When Ti at an interstitial site in cubic dysprosium(III) oxide [Ia3̄] is calculated with r²SCAN, the net atomic charge of Ti from Bader analysis, defect charge state +4 is 2.13 e, the net atomic charge of Ti from Bader analysis, defect charge state +3 is 1.90 e, the net atomic charge of Ti from Bader analysis, defect charge state +2 is 1.55 e, the net atomic charge of Ti from Bader analysis, defect charge state +1 is 1.11 e and the net atomic charge of Ti from Bader analysis, defect charge state 0 is 0.99 e.
We ran r2SCAN ΔSCF on the Hf–Hf complex (Hf_Y–Hf_Y) in cubic yttrium(III) oxide (charge 0, on the Y site with 6 O at 2.25 to 2.33 Å, atom: O with 1 Hf at 2.02 Å and 2 Y at 2.24 to 2.30 Å, 2.0 Å from the defect) (remark: such values missed their lab check) and found that its change in oxygen 1s binding energy from its perfect-crystal value is -0.18 eV, its initial-state contribution to the O 1s core-level shift relative to the perfect crystal is -0.04 eV and its core-hole screening component of the oxygen 1s XPS chemical shift vs. the defect-free crystal is -0.14 eV.
When the Al–Al complex (Al_Si–Al_Si) in beta-trisilicon tetranitride (charge -1, spin 1/2, about Cs symmetry, nucleus: Si with 4 N at 1.74 Å, 3.33 Å from the atom with the most spin, mean of 2 alike) is calculated with DD-PBE0 on HSE06 geometries, the spin density integrated over the atom's Voronoi cell is 0.000 electrons.
When an In atom (bonded to 5 O; 3.25 Å from the defect) at interstitial H (charge -1; as a hydroxyl; nearest metals In at 2.6 Å, In at 2.7 Å, In at 2.7 Å, In at 2.8 Å and In at 2.9 Å) in am-In₂O₃ is calculated with r²SCAN (remark: not checked against measurements; a learned potential made the glass; it may ionize in a larger cell; metals trap two of the electrons, and in HSE06 such forms are almost never as stable as charge +1; includes a lasting rearrangement of the glass; without the cell's charged background, about 0.2 eV higher per unit of positive charge; with the core hole its sign may differ), the initial-state In 1s core-level binding energy shift relative to the In average in the defect-free film is -0.14 eV and the initial-state In 1s core-level binding energy shift relative to the same atom in the defect-free structure is -0.01 eV.
When the reaction Al-O + HF → Al-F + H-O of one molecule with one Al-O bond in LaAlO₃ in non-crystalline form (at one 1.76 Å bond picked for a low transition state, with the attacked Al bonded to 4 O, and the leaving O to 1 Al and 3 La at angles of 84°, 123° and 131° to the bond) is calculated with PBE0-D3(BJ) on r2SCAN+rVV10 geometries (remark: the same calculation in r2SCAN+rVV10 missed its lab check on reaction energies; a learned potential made the glass; other bonds change too; the search is unsure in glasses with a metal; the molecule falls apart with no barrier; the attacked bond doesn't fully break), the energy of reaction from the separated gas molecule and glass, negative when energetically favored is -1.86 eV.
We ran binary-encounter-Bethe (BEB) theory on G0W0 levels//ωB97X-D3(BJ) on gaseous PS2 (name: phosphorus disulfide) (remark: not checked against measurements) and found that its ⟨σ_ion v⟩ for Maxwellian electrons at kT_e = 2 eV is 4.4e-16 m³/s, its ⟨σ_ion v⟩ for Maxwellian electrons at kT_e = 3 eV is 3.4e-15 m³/s, its ⟨σ_ion v⟩ for Maxwellian electrons at kT_e = 5 eV is 2e-14 m³/s and its ⟨σ_ion v⟩ for Maxwellian electrons at kT_e = 10 eV is 9.3e-14 m³/s.
When the N–Ta complex (N_O–Ta_Zr) in monoclinic zirconium oxide (charge 0, on the O site with 4 Zr at 2.15 to 2.27 Å, atom: O with 1 Ta at 1.98 Å and 2 Zr at 2.14 to 2.21 Å, 2.0 Å from the defect) is calculated with HSE06 ΔSCF on r2SCAN geometries (remark: such values missed their lab check), the O 1s binding energy shift with respect to the corresponding site in the pristine bulk is 0.28 eV and the O 1s core-level binding energy shift relative to the average over O sites in the perfect crystal is 0.03 eV.
We ran GGA-PBEsol on vacancy-assisted diffusion of substitutional Hf on Ge sites in rutile germanium oxide (path: the lowest for long-range travel along one line, charge -4) (remark: not checked against measurements) and found that its diffusion barrier is 3.08 eV.
We ran optB88-vdW//rev-vdW-DF2 on AlHCl₂ adsorbed on the (100) facet of NiAl with Al as the terminating layer (remark: the same calculation in rev-vdW-DF2 missed its lab check on binding energies) and found that its ΔG of adsorption at 200 °C and a pressure of 10 Pa, harmonic adsorbate model is -1.34 eV, its ΔG of adsorption at 300 °C and a pressure of 10 Pa, harmonic adsorbate model is -1.09 eV and its ΔG of adsorption at 400 °C and a pressure of 10 Pa, harmonic adsorbate model is -0.83 eV.
We ran r2SCAN ΔSCF on r2SCAN+rVV10 geometries on a C atom (in C5MoO5; bonded to O and Mo; one of 2 alike) of the adsorbed product of the step Mo(CO)6 → Mo(CO)5* + CO* on bare Ta(110) (coverage 0.81 per nm²) (remark: its lab check passed, but had no case like this; the product may have lower forms) and found that its C 1s core-level binding energy (CLBE, Fermi-level reference, aligned to one measured peak) is 285.78 eV.
When the reaction Al(EtCp)(CH3)* → Al(CH3)* + (EtCp)* on Al/Ru-terminated RuAl(110) is calculated with harmonic transition-state theory on RPBE//rev-vdW-DF2 (remark: an adsorbate's ring lies on the surface, and has nearly left its metal), the log₁₀ of the forward rate constant k_f (s⁻¹) at 200 °C is 12.2, the log₁₀ of the forward rate constant k_f (s⁻¹) at 300 °C is 12.3 and the log₁₀ of the forward rate constant k_f (s⁻¹) at 400 °C is 12.4.
When the F–vacancy complex (F_O–V_Hf) in tetragonal hafnium(IV) silicate [I4₁/amd] (charge -3) is calculated with r²SCAN, the Bader charge of one O atom 2.4 Å from the defect center is -1.44 e, the ⟨q_Bader⟩ over 4 O atoms at 2.5 Å from the defect centre is -1.46 e, the Bader charge of one Si atom 2.6 Å from the defect center is 3.19 e, the Bader charge of one Hf atom 2.9 Å from the defect center is 2.72 e, the Bader charge of one Si atom 2.9 Å from the defect center is 3.19 e and the Bader charge of one O atom 3.2 Å from the defect center is -1.44 e.